Task: estimate the r²SCAN result for Zr3Si5 [P-62m].
Answer: E_form -0.58 eV atom⁻¹